Calculated properties

When an In atom (bonded to 6 O at 2.15 to 2.25 Å) in non-crystalline In–Ga–Zn oxide with [In]:[Ga]:[Zn] = 10:1:1 (quenched sample no. 1, free of defects) is calculated with LAK on r2SCAN geometries (remark: such values missed their lab check, which had only other elements; a learned potential made the glass), the ¹¹⁵In quadrupole coupling C_Q (eQV_zz/h) is 139 MHz.
When the gas-phase dissociation FeOCl → FeO + Cl is calculated with r2SCAN-D4//ωB97X-D3(BJ) (remark: not checked against measurements; the double hybrid and the other functionals disagree; a ground state's spin is unsure), the dissociation energy at 0 K is 4.03 eV.